| Crystal | Space group | Functional | Remark | Result |
|---|---|---|---|---|
| CdMoO6P | P21/c, no. 14 | r2SCAN+U | - | energy of formation -2.14 eV/atom |
| Ga2Fr2As2Se | C2/m, no. 12 | r2SCAN+rVV10 | - | mean electron mass 0.29 m_e |
| ScPdAs | P-62m | r2SCAN | - | reflectance (450 nm) 43 %; reflectance (550 nm) 51 %; reflectance (633 nm) 46 %; reflectance (650 nm) 46 % |
| VTa2B4 | Immm, no. 71 | r2SCAN | - | plasma frequency 5.17 eV; rms Fermi velocity 5.38 ×10⁵ m/s; resistivity times mean free path 10.7 ×10⁻¹⁶ Ω m²; lowest plasma frequency 4.83 eV; highest plasma frequency 5.54 eV; resistivity times mean free path along best axis 8.91 ×10⁻¹⁶ Ω m² |
| SnZnTi6 | P-6m2, no. 187 | r2SCAN | - | magnetisation 0.006 T; spin polarisation at Fermi level 4 % |
| OsZrSi | Pnma, no. 62 | r2SCAN | metallic, and in good metals electrons carry most of the heat | bulk over shear modulus 1.96; longitudinal sound speed 5.84 km/s; transverse sound speed 3.22 km/s; mean sound speed 3.59 km/s; Debye temperature 422 K; minimum lattice thermal conductivity 1.1 W/(m K) |
| C3H10CuO8 | P-1, no. 2 | r2SCAN+rVV10 | - | gap slope with pressure -48.0 meV/GPa; computed gap slope with log volume 1.25 eV; computed least direct gap slope with log volume 1.18 eV; log moment slope with log volume 0.05; hydrostatic bulk modulus 25.9 GPa |
| La3Ga5SiO14 | P3 | r2SCAN | - | electrons per atom (filled shells, La 5d) 1.1; band centre from the valence band top (filled shells, La 5d) -2.39 eV; electrons per atom (filled shells, La 4f) 0.2; band centre from the valence band top (filled shells, La 4f) -1.54 eV; electrons per atom (filled shells, Ga 4s) 0.5; band centre from the valence band top (filled shells, Ga 4s) -5.10 eV |